DFT results

MS-PBEl run on Sr2Zn2GeSn (P-6m2), (11-20) surface, 8.9 Å film (remark: doubtful: it includes the strain energy of another functional's geometry) finished: surface energy = 0.78 J/m2